Simulation summary

According to r²SCAN+rVV10, Na4TiS4 (Pnma, no. 62) has a calculated band gap of 2.88 eV. At the G0W0 with spin-orbit coupling level, K2Na3IO6 (C2/m, no. 12) shows a calculated band gap of 5.27 eV. At the a learned potential, quasi-harmonic to first order, on a structure that the potential relaxed and DFT didn't level, BaLa12Ru4 (Im-3, no. 204) shows a mean linear thermal expansivity at 300 K calculated with a machine-learned force field (MLFF) of 7.3 ppm/K, an average linear CTE (300–1000 K, MLIP) of 7.4 ppm/K, a Grüneisen γ (300 K, ML potential) of 0.51, a thermal pressure coefficient αK_T at 300 K (MLIP) of 0.60 MPa/K, a linear thermal expansion coefficient along the a axis at 300 K from a machine-learning potential of 7.3 ppm/K and a MLIP-predicted axial thermal expansion coefficient αb at 300 K of 7.3 ppm/K. According to DFT-LDA, YSbTe4 (P4/nmm, no. 129) has a mean atomic volume of 28.1 Å³/atom. According to r²SCAN, NaRh2P2 (I4/mmm, no. 139) (element: Rh) has an average screening contribution to the Rh 3d5/2 shift of 0.30 eV. According to G0W0 with spin-orbit coupling, Ba2AsI (R-3m, no. 166) has a calculated band gap of 2.25 eV. At the r²SCAN level, LiCu2Si (Fm-3m, no. 225) shows a density ρ of 5.81 g/cm^3, a cohesion energy of 3.72 eV/atom and a DOS(EF) of 0.216 per eV per atom. At the r²SCAN level, Zr2Ge2SbTe (P2_1/m, no. 11) shows a formation energy per atom of -0.76 eV/atom. At the r²SCAN+rVV10 with independent particles and r²SCAN+rVV10's gap, where absorption reaches 1 per μm level, K2SiAs2 (Ibam, no. 72) (remark: by direct transitions alone, 0.46 eV above the indirect gap) shows an E(α = 1 μm⁻¹) of 1.76 eV. At the r²SCAN level, MgNi2Ga (Fm-3m, no. 225) shows a net magnetization of 0.00 μB/atom. At the GGA-PBEsol level, MgP2H4 (Pna21) shows a formation energy per atom of -0.16 eV/atom. According to r²SCAN, SrPdSi3 (I4mm, no. 107) has a formation energy per atom of -0.53 eV/atom. At the r²SCAN+U level, Li2CoO3 (C2/c) shows a maximum magnetic moment on an individual atom of 0.95 Bohr magnetons, a magnetization of 0.00 T and an energy of the lowest non-ferromagnetic order relative to the ferromagnetic state of -6 meV per magnetic atom. At the r²SCAN level, AgGaGeSe4 (I-4, no. 82) shows a mean atomic volume of 25.5 Å³/atom. According to r²SCAN, Hg3Ge3Si5O17 (C2, no. 5) has a density ρ of 4.47 g/cm^3, an energy above the convex hull of competing phases of 32 meV atom⁻¹ and a cohesion energy of 5.23 eV/atom. According to HSE, K2MgSnSe4 (I-42m) has a calculated smallest direct band-gap energy Eg,dir of 2.98 eV and a calculated energy gap including spin-orbit interaction of 2.84 eV. According to r²SCAN+D4, Br3Cl (Pma2, no. 28) has a formation energy per atom of -0.04 eV/atom. At the r²SCAN+D4 level, NbSCl (R3m) shows a net magnetization of 0.00 μB/atom. According to HSE, NaScS2 (I41/amd) has a calculated smallest direct band-gap energy Eg,dir of 2.50 eV. According to r²SCAN+rVV10, Pb2HgO2F2 (C2/m) has a static relative permittivity of 27.0. At the r²SCAN+rVV10 level, Na2IrC (P-3m1) shows a mean atomic volume of 18.1 Å³/atom. At the r²SCAN, from the Fermi surface level, NaMo6S8 (R-3) shows an average plasma frequency of 1.79 eV. At the r²SCAN level, SrIr2B2 (Fddd, no. 70) shows a density ρ of 10.72 g/cm^3, an energy above the convex hull of competing phases of -97 meV atom⁻¹, a cohesion energy of 6.41 eV/atom and a DOS(EF) of 0.17 per eV per atom. At the r²SCAN level, Sr2BeGa2Si (P-6m2, no. 187) shows a formation energy per atom of -0.44 eV/atom.